formula & space group & system & functional & remark & result \\
\hline
VCoSi(11$\bar{2}$0) surface & R$\bar{3}$m & 3.7 Å film & DFT-PBEsol & - & WF 4.11 eV \\
Mg$_{8}$Au$_{3}$Sn$_{2}$(0 1 0) surface & Cmmm & 6.8 Å film & mBEEF & doubtful: it includes the strain energy of another functional's geometry & surface energy γ 0.78 J m-2 \\
YTlSSe(11$\bar{2}$0) surface & P6$_{3}$mc & 4.0 Å film & HISS & - & calculated smallest direct gap 3.678 eV \\
SrBi$_{2}$O$_{6}$(11$\bar{2}$0) surface & P$\bar{3}$1m & 11.2 Å film & optB88-vdW & - & conduction band minimum below the vacuum level 6.43 eV \\
TiNbSi & P31m & W$_\text{Ti}$, 1 in 9 & DFT-PBEsol & - & substitution energy E$_{sub}$ 1.15 eV \\
Zr$_{3}$Ti$_{2}$O$_{5}$ & C2/m & - & DFT-PBEsol & - & mean atomic volume 12.3 Å³ per atom \\
In$_{5}$P$_{2}$AsSb$_{2}$(1 0 0) surface & Imm2 & 8.7 Å film & PET-OMat-S (machine-learned potential) & - & surface energy γ 0.41 J m-2 \\
Fe$_{2}$Co$_{3}$Ni$_{2}$ & - & (100)-cut slab, about 8 Å thick (on the ordered crystal's own axes) & DFT-PBEsol & - & calculated energy gap 0.00 eV \\
RaCuB$_{2}$O$_{5}$ & C2 & Cu$_\text{i}^{0}$, 27-atom cell & DFT (r2SCAN) & doubtful & net magnetic moment of the simulation cell (spin only) 2 Bohr magnetons \\
Tl$_{2}$AlF$_{5}$ & Cmcm & Cd$_\text{Tl}$, 1 in 8 & hybrid DFT (HSE06) & - & calculated max. energy gap near E$_{F}$ 2.603 eV; calculated occupied-unoccupied gap 1.599 eV; net magnetic moment of the simulation cell (spin only) 1 Bohr magnetons; largest single-site spin moment (m$_{max}$) 0.249 Bohr magnetons \\
Ti$_{4}$In$_{3}$ & P6$_{3}$/m & - & PET-OMat-S (machine-learned potential) & - & formation energy -0.08 eV atom⁻¹ \\
CuPdBiSe$_{3}$(0 1 0) surface & P2$_{1}$2$_{1}$2$_{1}$ & 11.9 Å film & DFT-PBEsol & - & conduction band minimum below the vacuum level 4.99 eV \\